Simulation summary

With r²SCAN+rVV10, we obtain for the reaction Ga(CH3)3(g) → Ga(CH3)2* + CH3* (dissociative adsorption; the two halves go to the two atoms of one dimer) at whichever two nearby dimer atoms give the lowest path (bare Si and bare Si) on clean Si(001)-(2×1) (lateral cell area of 2.36 nm²) an interatomic distance of the newly created Ga-Si bond in the reaction product of 2.41 Å and an interatomic distance of the newly created C-Si bond in the reaction product of 1.88 Å.